DFT results

Compound	Space group	System	experiment	Method	Result
trigonal ordered WS1.75Te0.25	#156	P_S center (site 2 of 7), substitution level 1/21	-	PBE+D3(BJ)	a-axis lattice constant 3.200 Å; c-axis lattice parameter 24.31 Å; ⟨d⟩ from the doped site to its 3 NNs 2.425 Å; atomic volume change ΔΩ/Ω0 -0.858 %
SnGeSe2	Pmc21	-	-	rev-vdW-DF2	a-axis lattice constant 4.021 Å; unit-cell parameter b 4.476 Å; c-axis lattice parameter 11.32 Å; volumetric mass density 5.694 g/cm3; average distance from each atom to its closest neighbor 2.632 Å; avg. interlayer spacing 5.660 Å
monoclinic ordered Ta0.5Nb0.5Al3	#12	Zn_Al center (next to 8 Al, 2 Nb and 2 Ta), substitution level 1/18	-	PBEsol	a-axis lattice constant 9.367 Å; unit-cell parameter b 3.826 Å; c-axis lattice parameter 7.651 Å; ⟨d⟩ from the doped site to its 12 NNs 2.807 Å; atomic volume change ΔΩ/Ω0 -0.130 %
CuGaS2	Cm	Mg substituting for Cu, under -1% of biaxial strain in the (10-10) plane, 11.1% Mg	-	PBE	a-axis lattice constant 6.752 Å; unit-cell parameter b 3.762 Å; c-axis lattice parameter 6.166 Å; ⟨d⟩ from the doped site to its 4 NNs 2.433 Å; atomic volume change ΔΩ/Ω0 1.661 %
tetragonal RuAl	#123	(001) biaxial strain, ε∥ = +3%	-	PBEsol	a-axis lattice constant 3.065 Å; c-axis lattice parameter 2.898 Å
CdTe	-	In_Cd center, substitution level 1/16	-	PBEsol	a-axis lattice constant 6.524 Å; ⟨d⟩ from the doped site to its 4 NNs 2.918 Å; atomic volume change ΔΩ/Ω0 1.292 %
cubic Rb	#229	-	a = 5.705 Å (bcc, 293 K)	PBE	a-axis lattice constant 5.664 Å
Na3Ag2F5	Immm	O substituting for F (site 1 of 3), 10% O	-	PBE	a-axis lattice constant 3.425 Å; unit-cell parameter b 4.674 Å; c-axis lattice parameter 17.53 Å; ⟨d⟩ from the doped site to its 6 NNs 2.332 Å; atomic volume change ΔΩ/Ω0 -1.770 %
tetragonal Th2SbN2	#139	In_Sb center, -2% (001) epitaxial strain, dopant fraction 1/5	-	PBEsol	a-axis lattice constant 3.930 Å; c-axis lattice parameter 13.75 Å; ⟨d⟩ from the doped site to its 20 NNs 3.774 Å; atomic volume change ΔΩ/Ω0 -0.898 %
orthorhombic MoReS2Te2	#44	As_Te center (next to 2 Mo and 1 Re), substitution level 1/8	-	PBE	a-axis lattice constant 7.101 Å; unit-cell parameter b 7.376 Å; c-axis lattice parameter 10.18 Å; ⟨d⟩ from the doped site to its 3 NNs 2.671 Å; atomic volume change ΔΩ/Ω0 -0.805 %
trigonal Si3Ge2Sn	#156	-	-	r²SCAN	a-axis lattice constant 4.034 Å; c-axis lattice parameter 9.876 Å
AuBe5-type LuCu5	-	Fe_Cu center (16-fold site), substitution level 1/20	-	PBE	a-axis lattice constant 7.000 Å; ⟨d⟩ from the doped site to its 16 NNs 2.925 Å; atomic volume change ΔΩ/Ω0 0.209 %
cubic ordered Hf0.5Ti0.5W2	#216	-	-	r²SCAN	a-axis lattice constant 7.520 Å
hexagonal La2O3	#164	Cl_O center (4-fold site), substitution level 1/18	-	PBEsol	a-axis lattice constant 3.972 Å; c-axis lattice parameter 6.046 Å; ⟨d⟩ from the doped site to its 4 NNs 2.718 Å; atomic volume change ΔΩ/Ω0 3.486 %
tetragonal LaMnRuSi2	#119	-	-	PBEsol	a-axis lattice constant 4.059 Å; c-axis lattice parameter 10.35 Å; volumetric mass density 6.842 g/cm3; average distance from each atom to its closest neighbor 2.546 Å; minimum distance between any two atoms 2.393 Å
orthorhombic Ta2O5	#59	F_O center (site 3 of 3), doped with 10% fluorine	-	PBE	a-axis lattice constant 3.905 Å; unit-cell parameter b 13.35 Å; c-axis lattice parameter 3.864 Å; ⟨d⟩ from the doped site to its 2 NNs 2.096 Å; atomic volume change ΔΩ/Ω0 1.572 %
hexagonal ZnTe	#186	(0001) biaxial strain, ε∥ = +1%	unstrained ZnTe (wurtzite, P63mc): a = 4.31, c = 7.09 Å (298 K)	PBE	a-axis lattice constant 4.403 Å; c-axis lattice parameter 7.140 Å
trigonal VS2	#164	-	a = 3.22, c = 5.75 Å	PBE+D3(BJ)	a-axis lattice constant 3.139 Å; c-axis lattice parameter 5.608 Å; volumetric mass density 3.994 g/cm3; average distance from each atom to its closest neighbor 2.331 Å; avg. interlayer spacing 5.608 Å
B1 LiCl	-	-	a = 5.13 Å (rock-salt (B1), 298 K), density = 2.07 g/cm³ (rock-salt)	PBEsol	a-axis lattice constant 5.061 Å; volumetric mass density 2.172 g/cm3; average distance from each atom to its closest neighbor 2.530 Å; avg. distance from Li to its 6 NNs 2.530 Å
Mg2Pt3O8	R-3m	In substituting for Mg, 1 in 4	-	PBEsol	a-axis lattice constant 6.068 Å; c-axis lattice parameter 14.66 Å; ⟨d⟩ from the doped site to its 6 NNs 2.236 Å; atomic volume change ΔΩ/Ω0 2.333 %
monoclinic CuInF4	#12	Sn_In center, substitution level 1/5	-	PBEsol	a-axis lattice constant 6.886 Å; unit-cell parameter b 7.191 Å; c-axis lattice parameter 3.391 Å; ⟨d⟩ from the doped site to its 6 NNs 2.354 Å; atomic volume change ΔΩ/Ω0 -0.670 %
trigonal ordered InTe0.5Se0.25S0.25	#156	-	-	PBE+D3(BJ)	a-axis lattice constant 4.149 Å; c-axis lattice parameter 16.95 Å
trigonal AuCuSb2	#164	-	-	PBEsol	a-axis lattice constant 4.285 Å; c-axis lattice parameter 5.259 Å
ScGe2InTe5	P3m1	-	-	rVV10	a-axis lattice constant 4.279 Å; c-axis lattice parameter 17.20 Å; volumetric mass density 5.741 g/cm3; average distance from each atom to its closest neighbor 2.947 Å; avg. distance from In to its 3 NNs 2.892 Å